Calculated properties

Calculations on a defect pair of substitutional hafnium on the aluminum site and an aluminum vacancy in wurtzite aluminum nitride (charge 0, spin 1, about Cs symmetry, nucleus: N with 4 Al at 1.89 to 1.90 Å, 2.89 Å from the atom with the most spin, mean of 2 alike) with PBEsol on HSE06 geometries yield a ¹⁴N isotropic hyperfine coupling constant of 1.36 MHz, an axial part b of the ¹⁴N hyperfine interaction (A∥ = a<sub>iso</sub> + 2b) of 1.19 MHz, a ¹⁴N NQCC of -0.09 MHz and a net spin within the atom's Voronoi cell of 0.043 electrons. With DD-PBE0 on HSE06 geometries, we obtain for Mg on Ga's site next to Zn on Ga's site in wurtzite GaN (P63mc) (charge -1, spin 1/2, about C1 symmetry, nucleus: N with 2 Ga at 1.92 to 1.93 Å, 1 Zn at 2.06 Å and 1 Mg at 2.10 Å, with the most spin) a ¹⁴N isotropic hyperfine coupling constant of 17.2 MHz, an axial part b of the ¹⁴N hyperfine interaction (A∥ = a<sub>iso</sub> + 2b) of 27.0 MHz, a ¹⁴N NQCC of 3.84 MHz and a net spin within the atom's Voronoi cell of 0.567 electrons. Calculations on a defect pair of substitutional oxygen on the nitrogen site and a nitrogen vacancy in cubic boron nitride (charge +1, spin 1/2, about Cs symmetry, nucleus: N with 4 B at 1.54 to 1.56 Å, 2.54 Å from the atom with the most spin, mean of 2 alike) with r²SCAN on HSE06 geometries (remark: this charge is never the stable one; in a test radical the isotropic part was over 25% off the all-electron value) yield a ¹⁴N isotropic hyperfine coupling constant of 14.2 MHz and an axial part b of the ¹⁴N hyperfine interaction (A∥ = a<sub>iso</sub> + 2b) of 2.09 MHz.